Q: What does DFT (r2SCAN) give for the (1 1 1) surface plane of naldrettite (Pd2Sb)?
A: The specific surface energy is 0.91 J/m².

Q: What does DFT (PBEsol) give for the (011) surface of TiAsTe in Immm?
A: The specific surface energy is 0.62 J/m².

Q: What does r²SCAN+rVV10 give for the As3Ge2SbZn2 (2 1 0) surface in #5?
A: The specific surface energy is 0.82 J/m².

Task: estimate the DFT (r2SCAN) result for the Ca3Li4N6Si2 (1 1 1) surface in #12.
Answer: specific surface energy 1.16 J/m²

Q: What does DFT (r2SCAN) give for the Al11O24Se2Sr8Tl (1 1 0) surface in #81 (remark: may be polar)?
A: The specific surface energy is 1.22 J/m².

Q: What does DFT (r2SCAN) give for the (100) surface of Ga4SiS4 in Pa-3?
A: The specific surface energy is 0.77 J/m².

Q: What does DFT (r2SCAN) give for the PtSi2Zr2 (1 1 2) surface in #12?
A: The specific surface energy is 1.86 J/m².

Q: What does r²SCAN+rVV10 give for the CdCu2S2SnTe2 (1 0 0) surface in #5?
A: The specific surface energy is 0.41 J/m².

Task: estimate the DFT (r2SCAN) result for the (102) surface of Mg16Sn7Ge8SiP32 in I-4.
Answer: specific surface energy 0.83 J/m²

Q: What does DFT (r2SCAN) give for the Hf3ScZr2 (0001) surface in #189?
A: The specific surface energy is 1.84 J/m².

Q: What does DFT (r2SCAN) give for the (110) surface of Ho6TlGa2 in Immm?
A: The specific surface energy is 1.19 J/m².

Task: estimate the DFT (r2SCAN) result for the As2Ni5O12 (0 1 0) surface in #12.
Answer: specific surface energy 1.39 J/m²

Q: What does r²SCAN+rVV10 give for the (100) surface of MgNb2O6 in P42/mnm?
A: The specific surface energy is 1.27 J/m².

Q: What does DFT (r2SCAN) give for the (201) surface of Rb2Mo3O10 in C2/c?
A: The specific surface energy is 0.30 J/m².

Q: What does DFT (r2SCAN) give for the (321) surface of Mg4PtCu in I422?
A: The specific surface energy is 1.13 J/m².

Q: What does r²SCAN+rVV10 give for the (010) surface of Sr2GeSe4 in Ama2?
A: The specific surface energy is 0.56 J/m².